Simulation summary

crystal & case & theory & remark & thermodynamic charge-state transition energy (0/-1) from the top of the silicon valence band [eV] \\
\hline
V_N near the Si3N4/Si(111) interface & at a depth of 4.2 Å in amorphous Si3N4 from interface 2, 3-fold coordinated by Si & r2SCAN & one site in one model; one charge is only metastable; includes a wider rearrangement of the stack; not converged with the cell's size; the same calculation in HSE06 missed its lab check & 1.40 \\
O vacancy near the interface of HfO2/SiO2 on the (001) surface of Si & 0.1 Å into the amorphous HfO2 from interface 2, the first interface of SiO2 with HfO2, at a site bonded to 2 Hf + 1 Si & HISS & one site in one model; one charge is only metastable; the glass itself may hold the carrier; a nearby site is lower; a lower state of another sort isn't counted; not converged with the cell's size; the same calculation in HSE06 missed its lab check & 1.73 \\